{"formula": "rutile SnO2", "sg": "P42/mnm", "case": "Cd_{Sn} center, charge +1, spin 3/2, about C1 symmetry, nucleus: Sn with 6 O at 2.01 to 2.11 Å, 2.11 Å from the atom with the most spin, mean of 2 alike", "xc": "PBEsol on HSE06 geometries", "remark": "another electronic state than HSE06's; the isotropic part lacks core polarization", "Fermi contact term of the ¹¹⁹Sn hyperfine interaction [MHz]": 82.6, "axial component b of the tin-119 hyperfine tensor (A∥ = A_iso + 2b) [MHz]": 0.88}